Simulation summary

## trigonal Ti6N (space group P-31m, #162), (0001) plane strained biaxially by +1.5%, remaining dimensions unchanged
PET-OMat-S (machine-learned potential) results
lowest optical phonon at the zone centre (negative if imaginary): 162.3 cm⁻¹

## RbKMgO2 (space group I4mm)
DFT (LDA) results
remark: without LO-TO splitting
top optical phonon: 808 cm-1

## tetragonal RbNaH2Cl4 (space group I422, #97)
DFT-PBEsol results
mean electron mass: 0.44 m_e

## tetragonal Ba2BeN2 (space group I4/mmm, #139)
DFT-HSE06 results
calculated band gap: 1.74 eV

## tetragonal Au3AsTe4 (space group I-42m, #121)
DFT-PBEsol results
remark: without LO-TO splitting
top optical phonon: 171 cm-1

## Co4Ga3Ge (space group P4/mmm), +0.5% uniaxial strain along [110]
DFT-r2SCAN results
mean transverse strain: -0.157 %

## ZnAsSe (space group P-3m1)
r2SCAN+D3(BJ) results
energy of formation: -0.35 eV/atom

## Ga2InAsSb2 (space group Imm2)
PET-MAD-S 1.6 (machine-learned potential) results
energy of formation: -0.27 eV/atom

## trigonal Re2MoS5Te (space group P3m1, #156)
rVV10 results
energy of formation: -0.44 eV/atom

## orthorhombic ordered Sn0.5Ge0.5O2 (space group Cmmm, #65), -1.5% (001) biaxial strain
DFT-HSE06 results
calculated smallest direct gap: 3.122 eV

## orthorhombic Al6P3As2Sb (space group Pmm2, #25)
PET-MAD-S 1.6 (machine-learned potential) results
bulk modulus: 70 GPa

## tetragonal SrLaRu2Sn2 (space group P4mm, #99)
DFT-PBEsol results
resistivity times mean free path, ρλ (in the basal plane): 22.11 10⁻¹⁶ Ω m²
resistivity times mean free path, ρλ (along c): 25.27 10⁻¹⁶ Ω m²
Poisson's ratio (Hill average): 0.296
longitudinal speed of sound in a polycrystal: 3.683 km/s
transverse speed of sound in a polycrystal: 1.983 km/s
elastic Debye temperature: 225.6 K